Simulation summary

formula & symmetry & system & functional & remark & result \\
\hline
In$_7$GaSe$_5$S$_3$ & Pm, no. 6 & 2D sheet, layer number N = 1 & HSE06+D3(BJ) & doubtful: it includes the strain energy of another functional's geometry & energy of formation -0.55 eV/atom \\
Sc$_5$ZrP$_6$(010) surface & C2/m, no. 12 & 5.6 Å thick film & r²SCAN+SOC & - & work function 3.92 eV \\